{"formula": "the reactant complex of the gas-phase reaction HfCl4 + Si(OH)(OSiH3)3 → Hf(OH)Cl3 + SiCl(OSiH3)3", "case": "singlet; second reactant: a molecular model of a lone silanol; surface modeled: silica", "xc": "PW6B95-D3(BJ)//ωB97X-D3(BJ)", "remark": "not checked against measurements", "ΔH_298 with respect to the isolated reactants [kJ/mol]": -93.6}
{"formula": "polar orthorhombic (Pca21) ZrO2 with Y on 6.25% of the cation sites and F on 3.12% of the anion sites", "case": "stress-free, one quasi-random Zr30Y2O62F2 cell", "xc": "DFT-r2SCAN", "remark": "not checked against measurements", "mean high-frequency relative permittivity": 4.91}
{"formula": "gas-phase reaction In(SiH3)Cl2 → In(SiH3)Cl + Cl", "xc": "r²SCAN-D4//PBE0-D3(BJ)", "remark": "not checked against measurements", "bond-breaking enthalpy at 298 K [kJ/mol]": 377.0}
{"formula": "interstitial H near the interface of monoclinic HfO2(001) on amorphous SiO2", "case": "0.9 Å into the amorphous SiO2 from interface 1, bonded to 1 O at charge +1, bonded to 1 Si at charge -1", "xc": "DFT-HSE06", "remark": "one site in one model; the H stays a proton, with its electrons on the stack's own atoms; this method missed its lab check", "isotropic Si-29 hyperfine coupling constant of the atom with the largest spin density, charge state 0 [MHz]": -773.0}
{"formula": "α-cristobalite SiO2(101) with 4.9 single silanols per nm²", "case": "surface O atom (bonded to H and Si, and to Zr of the adsorbate; level with the adsorbate-free surface's top heavy atom) beside the adsorbed product of the step O-Zr(NMe2)3* + NH3 → O-Zr(NH2)(NMe2)2* + HNMe2 (earlier: Zr(NMe2)4 binds at O-H and loses NMe2 as HNMe2), coverage 0.61 per nm²", "xc": "r²SCAN on r²SCAN+rVV10 geometries", "remark": "the product may have lower forms", "Bader effective charge of oxygen in the ground state [e]": -1.48, "final-state partial charge on O from Bader analysis, including the charge of the core hole [e]": -0.91}
{"formula": "reaction MoH2(EtCp)* → MoH2* + (EtCp)* on Mo(110)", "xc": "r²SCAN+rVV10//rev-vdW-DF2", "remark": "this method puts whole depositions too far uphill", "ΔE_rxn (species adsorbed separately) [eV]": 0.16}
{"formula": "Si–O bond hydrolysis of Si(OH)F2-OH in water", "case": "extra explicit H2O: 3, medium: pure water, mechanism: associative", "xc": "B3LYP-D4/C-PCM", "remark": "this method missed its lab check; a lower path may exist", "Gibbs free energy increase at 25 °C between the two points that define the ωB97M-V barrier [kJ/mol]": 63.6}
{"formula": "aqueous oxidation of the Si-Si bond of SiF-Si across the dimer of a nine-atom cage cut from Si(100) and capped with H (a cluster model of silicon) by H2O2", "case": "extra explicit H2O: 3, etchant: 1 mol/L, reaction type: multistep oxidation", "xc": "LC-ωPBE-D3(BJ)/SMD//B3LYP-D4", "remark": "this method missed its lab check; in ωB97M-V/SMD it lies below a neighboring minimum, so is no barrier from that side", "Gibbs free energy of the first transition state (Si-O bond formation and H transfer) relative to the separated reactants at 25 °C [kJ/mol]": 67.7}
{"formula": "Al2O3 glass", "case": "reaction Al-O + H2O → Al-OH + H-O of one molecule with one Al-O bond, at the bond with the lowest-energy activated complex found", "xc": "r²SCAN+rVV10", "remark": "barely checked against measurements; a learned potential made the glass; probably about 0.2 eV too low, to judge by coupled cluster on molecules; the search is unsure in glasses with a metal", "activation energy relative to the molecule's lowest-energy state next to the bond [eV]": 0.11}
{"formula": "B-tantala", "sg": "C2/c, no. 15", "case": "B(Ta)", "xc": "G0W0@r²SCAN + r²SCAN relaxation energies", "remark": "a charge may not be stable; the host's gap is unsure; the carriers probably lie mostly on the host's atoms; not converged with the cell's size; not checked against measurements", "E(+3/+2) - E_VBM [eV]": 0.71, "E(+2/+1) - E_VBM [eV]": 1.47}
{"formula": "Ce-doped tetragonal HfO2 (P42/nmc) with 6.25% of the cation sites substituted", "case": "polar-phase (111) in-plane lattice, ε∥ = +1%, this phase in its lowest-energy epitaxial orientation, single quasirandom Hf30Ce2O64 supercell", "xc": "DFT-r2SCAN", "remark": "not checked against measurements; the tetragonal cell is distorted, and is tetragonal only on average", "mean high-frequency relative permittivity": 4.81}
{"formula": "substitutional C at the Al site 4.2 Å below the Al/Ni-terminated NiAl(110) surface", "case": "carbon relaxes away from the ideal site", "xc": "BEEF-vdW on rescaled rev-vdW-DF2 geometries", "remark": "the same calculation in rev-vdW-DF2 missed its lab check on pure metals; metastable, as a structure with a displaced host atom lies lower", "formation energy of substitutional C at the Al site with respect to CH4(g) − 2 H2(g) and Al(s) [eV]": 5.48}
{"formula": "initially clean monoclinic HfO2(-111) with 3.1 O per nm² each replaced by 2 Cl", "case": "reaction O(surface) + 2 HCl(g) → 2 Cl(surface) + H2O(g), surface unit cell of 1.31 nm²", "xc": "RPBE//r²SCAN+rVV10", "remark": "not checked against measurements", "avg. reaction energy, zero to current coverage [eV]": -0.77, "average ΔE of reaction over the coverage range from 1.5 per nm² to the present coverage [eV]": -0.30}
{"formula": "cluster of 4 Ru atoms on the clean W termination of WC(0001)", "case": "lowest-energy non-flat-lying structure", "xc": "r²SCAN+rVV10", "minimum Ru-Ru interatomic distance in the cluster [Å]": 2.53, "d_min to surface W [Å]": 2.51, "net atomic charge summed over the cluster, Bader method [e]": -1.17, "ms of the cluster (Hirshfeld, net) [μB]": 3.0, "adhesion energy relative to the free cluster frozen in its supported geometry (positive = bound) [eV]": 12.57}
{"formula": "gaseous Hf(OB(OSiH3)2)(CH3O)3", "xc": "ωB97X-D3(BJ)", "permanent dipole moment [D]": 3.54}
{"formula": "the reaction Cu(iPr-amd)* + O* → Cu* + CH3CH(CH3)NC(CH3)(O)NCH(CH3)CH3* on Cu(111)", "case": "iPr-amd: N,N'-diisopropylacetamidinate", "xc": "optB88-vdW//rev-vdW-DF2", "remark": "this method puts whole depositions too far uphill", "ΔE_rxn (species adsorbed separately) [eV]": 1.55}
{"formula": "MoO2Cl2 adsorbed on silicon (100)-(2×1) with one OH and one H on every dimer, the OH groups lined up on the same side of the row", "case": "undissociated, 0.85 molecules/nm²", "xc": "r²SCAN+rVV10", "remark": "at best metastable, as a reacted form is lower in r2SCAN+rVV10", "sum of the net atomic Bader charges over the adsorbate [e]": -0.13, "vacuum level shift ΔE_vac due to adsorption [eV]": 0.48}
{"formula": "single nickel adatom on suspended monolayer TiS2 (1T polytype) without defects", "xc": "HSE06+rVV10 on r²SCAN+rVV10 geometries", "remark": "the same calculation in r2SCAN+rVV10 missed its lab check", "binding energy at the most stable site, relative to the free atom (positive = bound) [eV]": 3.53, "saddle-point energy for passing through, measured from the free-atom limit [eV]": -1.46}
{"formula": "reaction IrO(cod)* → Ir(cod)* + O* on Ir(111)", "case": "cod: 1,5-cyclooctadiene", "xc": "harmonic transition-state theory on rev-vdW-DF2", "remark": "this method missed its lab check on barriers", "lg(k_fwd/s⁻¹) at 200 °C": 12.5, "lg(k_fwd/s⁻¹) at 300 °C": 12.6, "lg(k_fwd/s⁻¹) at 400 °C": 12.7, "log10(k_rev/s⁻¹) at 300 °C, per site at unit coverages": 9.7}
{"formula": "SiHCl2(ads) → SiHCl(ads) + Cl(ads) on hexagonal MoSi2(10-11) (Si termination)", "xc": "r²SCAN+rVV10//rev-vdW-DF2", "remark": "the same calculation in rev-vdW-DF2 missed its lab check", "forward activation barrier from the adsorbed reactant [eV]": 0.06}
{"formula": "beta-Ga2O3", "sg": "C2/m", "case": "octahedral Ga site", "xc": "DFT-r2SCAN", "shortest Ga–O distance around Ga (×3) [Å]": 1.95, "Ga–O stretching force constant for the 3 nearest O neighbors [eV/Å²]": 6.1, "Ga–O distance (4th nearest O atom) [Å]": 2.01, "Ga–O stretching force constant for the 4th nearest O atom [eV/Å²]": 3.3, "5th to 6th shortest Ga–O interatomic distance [Å]": 2.08, "bond-stretching force constant k between Ga and its 5th through 6th closest O atoms [eV/Å²]": 1.2}
{"formula": "amorphous InGaZnO4 with 6.9 OH per nm²", "case": "C atom (in C10H14InO4; bonded to O and 2 C; one of 4 alike) of the adsorbed product of the step O-H* + In(acac)3 → O-In(acac)2* + Hacac, coverage 0.86 per nm²", "xc": "PBEsol ΔSCF on r²SCAN+rVV10 geometries", "remark": "its lab check passed, but had no case like this; one small patch, and a learned potential made the glass; the surface is metastable, as it has a lower form; the product may have lower forms; less sure, as electrons probably drifted into a level that the hole pulls down", "BE(C 1s) relative to E_vac of the surface prior to adsorption (single-line experimental calibration) [eV]": 291.88}
{"formula": "the aqueous reaction CH3COOH + Si(OH)3(OB(OH)2) → B(OH)2(OC(O)(CH3)) + Si(OH)4", "case": "undissociated molecules at 1 mol/L in pure water, no explicit solvent", "xc": "r²SCAN-D4/SMD//B3LYP-D4", "remark": "checked against only a few measurements", "ΔG_rxn at 25 °C [kJ/mol]": 19.2}
{"formula": "amorphous indium-zinc oxide (1:3 In:Zn)", "case": "Zn atom (bonded to 4 O at 1.91 to 2.08 Å), pristine, quenched model 3", "xc": "LAK on r²SCAN geometries", "remark": "such values missed their lab check; a learned potential made the glass", "⁶⁷Zn NMR quadrupolar coupling parameter C_Q [MHz]": 21.6}
{"formula": "Si2Cl6/δ-Ni2Si(100) (Ni-terminated, axes b < a < c)", "xc": "r²SCAN+rVV10//rev-vdW-DF2", "remark": "the same calculation in rev-vdW-DF2 missed its lab check on binding energies", "harmonic Gibbs free energy of adsorption at 10 Pa and 200 °C [eV]": 0.01, "harmonic Gibbs free energy of adsorption at 10 Pa and 300 °C [eV]": 0.28, "harmonic Gibbs free energy of adsorption at 10 Pa and 400 °C [eV]": 0.55}
{"formula": "Al substituting for Co at the coincidence interface of Si-terminated CoSi2(111) with N-terminated WC-type TaN(0001)", "case": "substitutional on Co (1.1 Å from the interface plane, one solute per 0.86 nm²), 7:12 commensurate cells, misorientation 10.9°, TaN strains -2.2% and -2.2%", "xc": "DFT-r2SCAN", "remark": "not checked against measurements; an idealized interface, with no sites tried inside the TaN; a lower structure may exist; the clean interface may be only metastable", "solute binding energy relative to a substitutional site in bulk CoSi2, negative if bound [eV]": -1.83}
{"formula": "gas-phase dissociation RuCp(SiH3)(CO) → RuCp(CO) + SiH3", "xc": "PBE0-D3(BJ)//ωB97X-D3(BJ)", "remark": "not checked against measurements", "bond dissociation energy at 0 K [eV]": 3.40}
{"formula": "amorphous indium-zinc oxide (1:2 In:Zn)", "case": "O atom (bonded to 4 In; 2.68 Å from the defect) at an O vacancy holding one H (charge -1; as H on metal; the missing O was bonded to 1 In and 2 Zn; nearest metals Zn at 1.8 Å, Zn at 2.0 Å, In at 2.2 Å, In at 3.2 Å and Zn at 3.3 Å)", "xc": "HSE06 on r²SCAN geometries", "remark": "such values missed their lab check; a learned potential made the glass; it may ionize in a larger cell; metals trap two of the electrons, and in HSE06 such forms are almost never as stable as charge +1; the sign means little, as η is near 1", "oxygen-17 quadrupolar coupling C_Q [MHz]": 2.48}
{"formula": "aqueous [WO3(OH)]⁻ ion", "case": "tetrahedral geometry, singlet state", "xc": "B3LYP-D4/C-PCM with no outer waters", "length of the O–H bond to the most positive H atom [Å]": 0.972, "zero point energy EZP [kJ/mol]": 54.7, "co-ordination number of the tungsten centre": 4}
{"formula": "4H-SiC", "sg": "P63mc", "case": "F on C's site, on the quasi-cubic site of C, net spin 0 μB at charge +3 and 1 μB at charge +2, in a metastable form at charge +3", "xc": "DFT-HSE06", "remark": "one charge is never the lowest (negative U); such values missed their lab check", "0 K emission peak width (FWHM) for capture of a CBM electron by the +3 charge state [eV]": 0.27, "emission bandwidth at 0 K for hole capture by a center of charge +2 [eV]": 0.39}
{"formula": "Au(111) whose terrace holds 7.7 F atoms per nm²", "case": "etch step *AuF2 + *F → AuF3(g) (the Au is an adatom, and takes F from the terrace), surface unit cell of 1.16 nm²", "xc": "rev-vdW-DF2//r²SCAN+rVV10", "remark": "not checked against measurements; a higher saddle may lie on the way; a lower path may exist; a structure isn't fully relaxed", "activation energy [eV]": 0.65, "reverse activation energy from the adsorbed products [eV]": 0.37}
{"formula": "gaseous IrO3", "case": "name: iridium trioxide", "xc": "binary-encounter-Bethe (BEB) theory on Hartree-Fock orbitals with an ωB97M-V threshold", "remark": "not checked against measurements; its ionization threshold is unsure; Hartree-Fock's electronic state may differ from DFT's", "σ_max (total electron-impact ionization) [Å²]": 7.80, "electron energy at which the ionization cross section peaks [eV]": 100}